First-principles data

AFQMC on cohesion (with the RPA's size correction) predicts that elpasolite Rb2NaGaF6 has a cohesive energy by AFQMC of 4.174 eV per atom and a share of the cohesive energy that comes from correlation of 29 %.

AFQMC on cohesion (with the RPA's size correction) predicts that α-Li3N has a cohesive energy by AFQMC of 2.90 eV per atom and a share of the cohesive energy that comes from correlation of 48.6 %.

AFQMC on cohesion (with the RPA's size correction) gives tetragonal Rb2AlH4F (P4/mmm) a cohesive energy by AFQMC of 2.85 eV per atom and a share of the cohesive energy that comes from correlation of 28 %.

AFQMC on cohesion (with the RPA's size correction) gives tetragonal SrCu2GeS4 (I-42m) a cohesive energy by AFQMC of 4.06 eV per atom and a share of the cohesive energy that comes from correlation of 42 %.

AFQMC on cohesion (with the RPA's size correction) predicts that LiGe3SbTe5 (Cm) has a cohesive energy by AFQMC of 3.053 eV per atom and a share of the cohesive energy that comes from correlation of 67 %.

AFQMC on cohesion (with the RPA's size correction) predicts that TlSe-type TlInTe2 has a cohesive energy by AFQMC of 2.90 eV per atom and a share of the cohesive energy that comes from correlation of 53.6 %.

AFQMC on cohesion (with the RPA's size correction) gives RbGeH (P21/m) a cohesive energy by AFQMC of 2.571 eV per atom and a share of the cohesive energy that comes from correlation of 41 %.

AFQMC on cohesion (with the RPA's size correction) gives rhombohedral Ba2AgO2Cl (R-3m) a cohesive energy by AFQMC of 4.50 eV per atom and a share of the cohesive energy that comes from correlation of 38 %.

AFQMC on cohesion (with the RPA's size correction) gives SrAl2Sb2O7 (R32) a cohesive energy by AFQMC of 5.35 eV per atom and a share of the cohesive energy that comes from correlation of 37 %.

AFQMC on cohesion (with the RPA's size correction) gives trigonal CaMg2(PO4)2 (P-3) a cohesive energy by AFQMC of 5.56 eV per atom and a share of the cohesive energy that comes from correlation of 32 %.

AFQMC on cohesion (with the RPA's size correction) predicts that half-Heusler LiCaP (F-43m) has a cohesive energy by AFQMC of 3.39 eV per atom and a share of the cohesive energy that comes from correlation of 36.9 %.

AFQMC on cohesion (with the RPA's size correction) gives cubic antiperovskite Mg3SbN a cohesive energy by AFQMC of 3.28 eV per atom and a share of the cohesive energy that comes from correlation of 49.2 %.

AFQMC on cohesion (with the RPA's size correction) gives tetragonal MgCdSe2 (P-4m2) a cohesive energy by AFQMC of 3.085 eV per atom and a share of the cohesive energy that comes from correlation of 33 %.

AFQMC on cohesion (with the RPA's size correction) gives cubic BaSrInSbO6 (F-43m) a cohesive energy by AFQMC of 4.97 eV per atom and a share of the cohesive energy that comes from correlation of 42.5 %.

AFQMC on cohesion (with the RPA's size correction) gives monoclinic HgWO4 (C2/c) a cohesive energy by AFQMC of 5.054 eV per atom and a share of the cohesive energy that comes from correlation of 54 %.

AFQMC on cohesion (with the RPA's size correction) gives monoclinic BeSiAsP (Cc) a cohesive energy by AFQMC of 4.066 eV per atom and a share of the cohesive energy that comes from correlation of 41 %.

AFQMC on cohesion (with the RPA's size correction) predicts that tetragonal ZnBeO2 (I-42d) has a cohesive energy by AFQMC of 4.92 eV per atom and a share of the cohesive energy that comes from correlation of 31 %.

AFQMC on cohesion (with the RPA's size correction) predicts that NaCl-type BaPo has a cohesive energy by AFQMC of 4.05 eV per atom and a share of the cohesive energy that comes from correlation of 31 %.

AFQMC on cohesion (with the RPA's size correction) predicts that tetragonal InAsS4 (I-4) has a cohesive energy by AFQMC of 3.27 eV per atom and a share of the cohesive energy that comes from correlation of 53.2 %.

AFQMC on cohesion (with the RPA's size correction) gives AgMgF3 (R-3c) a cohesive energy by AFQMC of 4.19 eV per atom and a share of the cohesive energy that comes from correlation of 27.1 %.

AFQMC on cohesion (with the RPA's size correction) gives monoclinic SrSiN2 (P21/c) a cohesive energy by AFQMC of 5.40 eV per atom and a share of the cohesive energy that comes from correlation of 40 %.

AFQMC on cohesion (with the RPA's size correction) gives rhombohedral Ba2SrTeO6 (R-3) a cohesive energy by AFQMC of 5.03 eV per atom and a share of the cohesive energy that comes from correlation of 43 %.

AFQMC on cohesion (with the RPA's size correction) predicts that cubic RbAlO2 (Fd-3m) has a cohesive energy by AFQMC of 5.28 eV per atom and a share of the cohesive energy that comes from correlation of 31 %.

AFQMC on cohesion (with the RPA's size correction) gives BaCdPF (P4/nmm) a cohesive energy by AFQMC of 3.839 eV per atom and a share of the cohesive energy that comes from correlation of 37 %.

AFQMC on cohesion (with the RPA's size correction) predicts that β-MoSi2 has a cohesive energy by AFQMC of 5.93 eV per atom and a share of the cohesive energy that comes from correlation of 72 %.

In experiments on MgTe (phase not stated), the cohesive energy is 132 kcal/mol (four-coordinate structure). AFQMC on cohesion (with the RPA's size correction) gives cubic MgTe (F-43m) a cohesive energy by AFQMC of 3.06 eV per atom and a share of the cohesive energy that comes from correlation of 32.1 %.

Experiment gives GeSe (Pnma) a cohesive energy of 642 kJ/mol (heats of formation). AFQMC on cohesion (with the RPA's size correction) predicts that GeSe (Cmcm) has a cohesive energy by AFQMC of 3.404 eV per atom and a share of the cohesive energy that comes from correlation of 62 %.

AFQMC on cohesion (with the RPA's size correction) gives orthorhombic CaP2 (Pna21) a cohesive energy by AFQMC of 3.66 eV per atom and a share of the cohesive energy that comes from correlation of 49 %.

AFQMC on cohesion (with the RPA's size correction) predicts that monoclinic Rb2TeS4 (C2/m) has a cohesive energy by AFQMC of 3.009 eV per atom and a share of the cohesive energy that comes from correlation of 55 %.

Experimentally, AlN (P63mc) has a cohesive energy of 5.81 eV per atom (wurtzite). AFQMC on cohesion (with the RPA's size correction) predicts that w-AlN has a cohesive energy by AFQMC of 5.84 eV per atom and a share of the cohesive energy that comes from correlation of 34 %.

AFQMC on cohesion (with the RPA's size correction) gives AlSbO3 (R-3) a cohesive energy by AFQMC of 5.31 eV per atom and a share of the cohesive energy that comes from correlation of 39 %.

AFQMC on cohesion (with the RPA's size correction) gives rhombohedral ScAl2CON (R-3m) a cohesive energy by AFQMC of 6.19 eV per atom and a share of the cohesive energy that comes from correlation of 32 %.